Experimentally, FePO4 (P3121) has a formation enthalpy of -1267 kJ/mol (α, 298 K).
Task: estimate the r²SCAN+U result for α-quartz-type iron(III) phosphate.
Answer: formation energy -2.18 eV/atom

Task: estimate the r²SCAN+rVV10 result for AgNbO(SeO3)2 (Cmcm, #63).
Answer: formation energy -1.43 eV/atom